Compound; Space group; Case; Theory; Remark; Ordinary R_H at 295 K (H ∥ a, low-field limit, negative if electron-like) [×10⁻¹⁰ m³/C]; Normal Hall coefficient at 295 K in a weak magnetic field parallel to c (negative for n-type conduction) [×10⁻¹⁰ m³/C]; Orientation-averaged normal Hall coefficient at 295 K (low field, negative for n-type conduction) [×10⁻¹⁰ m³/C]
Ti₂Ga₃; P4/m; at the r2SCAN equilibrium geometry; LAK + Boltzmann transport with a constant mean free path; "the same calculation in r2SCAN missed its lab check; the mean Hall coefficient's sign depends on the scattering that is assumed"; 3.03; -0.813; 1.75
BaSi₂; P6/mmm; at the r2SCAN equilibrium geometry; r2SCAN + SOC + Boltzmann transport with a constant relaxation time; "the same calculation in r2SCAN missed its lab check on Hall coefficients for a constant mean free path; the lattice has imaginary phonons at 295 K in one or more functionals; so anisotropic that a polycrystal's value can lie far from the mean"; -1.00; -0.879; -0.960